monoclinic HfO2, H interstitial complexed with the N interstitial, charge state +2; r2SCAN (remark: such values missed their lab check, which had only other elements; the frozen core may make Hf's shifts 10 to 20% too large); Hf 4f binding energy shift relative to defect-free bulk in the initial-state approximation (single atom 2.4 Å from the defect centre) 0.77 eV; Hf 4f binding energy shift relative to defect-free bulk in the initial-state approximation (single atom 2.5 Å from the defect centre) 0.44 eV; initial-state Hf 4f BE shift vs. the perfect crystal (avg. of 2 atoms, 3.0 Å from defect center) 0.64 eV; Hf 4f binding energy shift relative to defect-free bulk in the initial-state approximation (single atom 3.2 Å from the defect centre) 0.32 eV; Hf 4f binding energy shift relative to defect-free bulk in the initial-state approximation (single atom 3.8 Å from the defect centre) 0.63 eV